Computed values

hydroxylated monoclinic HfO2(001), with 7.6 bridging OH per nm², C atom (bonded to 3 F and C; C-F 1.32 to 1.38 Å, C-C 1.56 Å) of intact adsorbed hexafluoroacetylacetone (enol), coverage 0.95 per nm² by HSE06 ΔSCF on r²SCAN+rVV10 geometries (remark: its lab check passed, but had no case like this; at best metastable, as a reacted form is lower) -> core-level C 1s binding energy (from the vacuum level of the adsorbate-free surface, calibrated to one measured line) 298.09 eV
gaseous TiCl3(NSi2H6), name: trichloro(disilylamido)titanium by binary-encounter-Bethe (BEB) theory on G0W0 levels//ωB97X-D3(BJ) (remark: not checked against measurements) -> total electron-impact ionization cross section at 12 eV 0.209 Å², total electron-impact ionization cross section at 15 eV 3.20 Å², total electron-impact ionization cross section at 20 eV 9.24 Å², total electron-impact ionization cross section at 30 eV 17.2 Å², total electron-impact ionization cross section at 50 eV 23.0 Å², total electron-impact ionization cross section at 70 eV 23.9 Å²
SiCl4 on Ni/Si-terminated NiSi(111) in the presence of preadsorbed chlorine (6.9 × 10¹⁴ atoms/cm²), 1.16 nm² cell by optB88-vdW//rev-vdW-DF2 (remark: the same calculation in rev-vdW-DF2 missed its lab check on clean surfaces) -> adsorption energy (negative if bound) -0.52 eV, change in adsorption energy from the clean surface (positive if weaker) 0.00 eV
tantalum–lead neutral-atom pair in isolation, lowest electronic state found, relative to the separate atoms by scalar-relativistic MP2 (remark: not checked against measurements; lacks spin-orbit coupling, which matters here; less sure, as one determinant describes the pair poorly) -> interaction energy (1.6 Å apart) 26.70 eV
interstitial H near the interfaces of the Si(001)/SiO2/ZrO2 stack, 1.4 Å into the amorphous SiO2 from interface 2, the first interface of SiO2 with ZrO2, bonded to 1 O at charge +1, bonded to 3 Zr at charge -1, Fermi level at the VBM of Si, against H2 molecules by DFT-r2SCAN (remark: one site in one model; its depth differs with its charge; not checked against measurements) -> formation energy (charge -1) 1.16 eV
Al4AsSb3 (#215), interstitial Pd atom, an ordered alloy by DD-RSH-CAM (remark: a lower state may be missing; this method missed its lab check on levels) -> zero phonon line (electron capture at charge +1) 1.28 eV
a-In–Ga–Zn–O with cation ratio In:Ga:Zn = 1:4:1, In atom (neighbours O at 2.04, 2.06, 2.17, 2.22 and 2.57 Å; nearest metal Ga at 3.23 Å; 4.25 Å from the defect) at an O vacancy holding one H (charge 0; as H on metal; the missing O was bonded to 1 In, 1 Ga and 1 Zn; nearest metals In at 1.9 Å, Ga at 1.9 Å, Zn at 2.3 Å, Ga at 3.5 Å and Ga at 3.7 Å) by LAK on r²SCAN geometries (remark: not checked against measurements; a learned potential made the glass; it may ionize in a larger cell; the isotropic part lacks core polarization; this form is never the stable one in HSE06) -> isotropic ¹¹⁵In hyperfine coupling 794 MHz, principal ¹¹⁵In hyperfine value (smallest in size) 789 MHz, principal ¹¹⁵In hyperfine value (middle in size) 792 MHz, principal ¹¹⁵In hyperfine value (largest in size) 801 MHz
reactant complex of the gas-phase oxidative addition Rh(EtCp) + HI → RhH(EtCp)I, triplet by PBE0-D3(BJ)//ωB97X-D3(BJ) (remark: not checked against measurements) -> enthalpy at 298 K relative to the separated reactants -85.4 kJ/mol
the reaction Ru(PhEt)(chd)* → Ru(chd)* + PhEt* on Ru(10-15) precovered with 5.9 CO per nm², 1.69 nm² cell, PhEt: ethylbenzene, chd: 1,3-cyclohexadiene by harmonic transition-state theory on optB88-vdW//rev-vdW-DF2 (remark: the same calculation in rev-vdW-DF2 missed its lab check on clean surfaces' barriers; may be too fast, as any rise to the separated fragments isn't counted) -> log10 of the reaction probability per collision from the gas (300 °C, if the layer doesn't block it) 0.0
the gas-phase addition Mo((CH3)3CN)2(N(CH3)2)2 + SiH4 → MoH(SiH3NC(CH3)3)((CH3)3CN)(N(CH3)2)2 by transition-state theory with Eckart tunneling on PW6B95-D3(BJ)//ωB97X-D3(BJ) (remark: not checked against measurements; part of the path wasn't followed, so the barrier may be higher; may be far slower at low pressure) -> log10 of the rate constant in cm³ molecule⁻¹ s⁻¹ (100 °C, high-pressure limit) -24.8, log10 of the rate constant in cm³ molecule⁻¹ s⁻¹ (200 °C, high-pressure limit) -22.8, log10 of the rate constant in cm³ molecule⁻¹ s⁻¹ (300 °C, high-pressure limit) -21.4, log10 of the rate constant in cm³ molecule⁻¹ s⁻¹ (400 °C, high-pressure limit) -20.4
isolated Ta adatom on single-layer MoSe2 by r²SCAN+rVV10 (remark: this method missed its lab check on metal adatoms; the adatom is metastable, as it's lower once it enters or rearranges the surface) -> adsorption energy from the free atom (negative if bound) -2.504 eV
hydroxylated bixbyite Y2O3(111), with 3.1 bridging OH per nm², C atom (in C2H5Zn; bonded to 2 H, C and Zn) of the adsorbed product of the step O-H* + ZnEt2 → O-ZnEt* + C2H6, coverage 0.52 per nm² by PBEsol ΔSCF on r²SCAN+rVV10 geometries (remark: not checked against measurements; the product may have lower forms) -> core-level C 1s binding-energy shift (relative to C bonded to 2 H, C and Zn in gaseous ZnEt2) -1.42 eV